Computed values

compound & system & method & remark & ⁷⁵As nuclear quadrupole coupling constant [MHz] & quadrupole asymmetry parameter \\
\hline
GaAs (gallium arsenide) & vacant As site paired with Ga-site Zn, charge +1, spin 1/2, about Cs symmetry, nucleus: As with 4 Ga at 2.45 to 2.46 Å, 6.19 Å from the atom with the most spin & HSE & this charge is never the stable one; the sign means little, as η is near 1 & -4.08 & 0.92 \\